Computed values

compound & symmetry & system & theory & remark & formation energy [eV] \\
\hline
CsCdTlCl₆ & P312 & neutral chlorine vacancy (V_Cl), 27-atom cell, from the pure elements & r²SCAN & - & 1.83 \\
Sc₄SeS₂ & R-3m & neutral scandium vacancy (V_Sc) (3-fold site), 28-atom cell, from the pure elements & r²SCAN & - & 2.27 \\
Mg2Pd3Sn2 & R3m & neutral Sn vacancy (11-fold site), 28-atom cell, from the pure elements & DFT-LDA & doubtful: it includes the strain energy of another functional's geometry & 2.44 \\
GeSi5 & R3 & neutral Si-on-Ge antisite (site 1 of 2), 48-atom cell, Si-rich & GGA-PBEsol & - & 0.05 \\
Sc₄Rh₃Cu & P4/mmm & neutral nitrogen in an interstitial position (Nᵢ), 32-atom cell, from the pure elements & r2SCAN+SOC & doubtful: it includes the strain energy of another functional's geometry & -2.16 \\
Sr₂CoGe₂O₇ & P-42₁m & neutral oxygen vacancy (V_O) (next to 2 Ge), 48-atom cell, from the pure elements & HSE & - & 3.67 \\
Ga₃Al₅N₄P₄ & Pm & neutral gallium vacancy (V_Ga) (next to 3 N), 32-atom cell, from the pure elements & r²SCAN & - & 4.02 \\
ScSeS & P-1 & neutral scandium vacancy (V_Sc), 36-atom cell, from the pure elements & GGA-PBEsol & - & 7.05 \\
Nb₇Rh & R-3m & neutral rhodium-on-niobium antisite (Rh_Nb) (site 1 of 3), 32-atom cell, Nb-rich & GGA-PBEsol & - & 0.80 \\
Sr4MoVO8 & Cmmm & neutral O vacancy (next to 1 V), 28-atom cell, from the pure elements & r2SCAN+D3(BJ)-ATM & - & 5.66 \\
SrYAgSe₃ & P2₁/m & neutral silver-on-strontium antisite (Ag_Sr), 24-atom cell, from the pure elements & GGA-PBEsol & - & 4.95 \\
rubidium calcium chloride (RbCaCl₃) & R3c & neutral rubidium-on-calcium antisite (Rb_Ca), 40-atom cell, from the pure elements & GGA-PBEsol & - & 5.00 \\
GaGe₂Sb & I-42d & neutral germanium vacancy (V_Ge), 32-atom cell, from the pure elements & GGA-PBEsol & - & 1.18 \\
SnGe & R3m & neutral tin vacancy (V_Sn) (site 4 of 7), 42-atom cell, Sn-rich & SevenNet-0 (machine-learned potential) & - & 0.26 \\
ScZr₂Au₆ & C2/m & neutral zirconium-on-gold antisite (Zr_Au) (next to 5 Au, 1 Sc and 4 Zr), 27-atom cell, from the pure elements & PET-OMAD-S (machine-learned potential) & - & 1.17 \\
Ca₃Ir₂B & C2/c & neutral calcium vacancy (V_Ca) (3-fold site), 24-atom cell, from the pure elements & DFT-LDA & doubtful: it includes the strain energy of another functional's geometry & 2.99 \\
Ba2Sc2O5 & Ima2 & neutral Sc vacancy (4-fold site), 36-atom cell, from the pure elements & GGA-PBEsol & - & 11.41 \\
Ca₃Au₄Zn₂In₂ & P-3m1 & neutral indium-on-gold antisite (In_Au) (3-fold site), 33-atom cell, from the pure elements & N12 & doubtful: it includes the strain energy of another functional's geometry & 0.63 \\
InGa6P7 & R3 & neutral P-on-Ga antisite (site 1 of 2), 28-atom cell, from the pure elements & SOGGA & doubtful: it includes the strain energy of another functional's geometry & 2.65 \\
ScCu₅Sn₂ & P4/mmm & neutral copper vacancy (V_Cu) (13-fold site), 32-atom cell, from the pure elements & GGA-PBEsol & - & -0.06 \\
HfZrCS & P-3m1 & neutral hafnium vacancy (V_Hf), 32-atom cell, from the pure elements & PET-MAD-S 1.6 (machine-learned potential) & - & 3.99 \\
MgLaRu & P31m & neutral lanthanum vacancy (V_La), 27-atom cell, from the pure elements & GGA-PBEsol & - & 3.69 \\
LaPd₄P₂ & P4₂/mnm & neutral phosphorus-on-palladium antisite (P_Pd), 28-atom cell, from the pure elements & PET-OMAD-S (machine-learned potential) & - & 0.91 \\
TiV₂Ru & F-43m & neutral vanadium-on-titanium antisite, 32-atom cell, from the pure elements & GGA-PBEsol & - & -0.02 \\
Ba₆PtAu₂P & R3 & neutral gold vacancy (V_Au) (site 2 of 2), 40-atom cell, from the pure elements & rev-vdW-DF2 & doubtful: it includes the strain energy of another functional's geometry & 1.22 \\
SrLaSi₄ & I-4m2 & neutral interstitial strontium (Srᵢ), 30-atom cell, from the pure elements & HSE & doubtful: it includes the strain energy of another functional's geometry & 5.00 \\
Hf₃Ta₃NbC₇ & P1 & neutral tantalum vacancy (V_Ta) (site 3 of 3), 28-atom cell, from the pure elements & HSE & doubtful: it includes the strain energy of another functional's geometry & 6.62 \\
HfZrTaSi6 & P2 & neutral Hf vacancy, 36-atom cell, from the pure elements & DFT-LDA & doubtful: it includes the strain energy of another functional's geometry & 4.70 \\
LaZrGe & P4/nmm & neutral La interstitial, 24-atom cell, from the pure elements & r²SCAN & - & 1.71 \\
Cs2TeCl4I2 & I4/mmm & neutral I-on-Te antisite, 36-atom cell, from the pure elements & mBEEF & doubtful: it includes the strain energy of another functional's geometry & 2.91 \\
AuCu3-type YTl3 & Pm-3m & neutral Y vacancy, 32-atom cell, Tl-rich & WC & doubtful: it includes the strain energy of another functional's geometry & 1.06 \\
In₃AlP₄ & I-42m & neutral aluminum vacancy (V_Al), 32-atom cell, from the pure elements & MACE-MPA-0 (machine-learned potential) & - & 3.73 \\